First-principles data

## In dangling bond (backed by two P and one O) with added OH near the interface of Al2O3 on In-terminated InP(001), 0.3 Å from interface 2 on the InP side, bottom cation-terminated InP(001) surface in contact with Al2O3
DFT (r2SCAN) results
remark: one site in one model; the defect moves or rebonds away from this site; the site was built around H, so may be tight; a lower structure may be missing; the passivant also bonds to other atoms; not checked against measurements
ΔE_rxn for passivation against O2 and H2 molecules at a mid-gap E_F of InP (negative exothermic): -3.16 eV
passivation reaction energy (negative if exothermic) from H2O, releasing 1/2 H2, Fermi level at mid-gap of InP: -0.68 eV